Calculated properties

* trigonal Pt3Cu2 (P-3m1): DFT (r2SCAN) mean Bader charge (Pt) -0.24 e, mean Bader charge (Cu) 0.35 e
* tetragonal Cu3SnO4 (I-42m): r²SCAN+U mean Bader charge (Cu) 0.84 e, mean Bader charge (Sn) 2.33 e, mean Bader charge (O) -1.21 e
* monoclinic Tl2CeU2S6 (C2/m): r²SCAN+rVV10 mean Bader charge (Tl) 0.62 e, mean Bader charge (Ce) 1.87 e, mean Bader charge (U) 2.03 e, mean Bader charge (S) -1.19 e
* orthorhombic BaSr4Pd2 (Ima2): DFT (r2SCAN) mean Bader charge (Ba) 0.81 e, mean Bader charge (Sr) 0.87 e, mean Bader charge (Pd) -2.15 e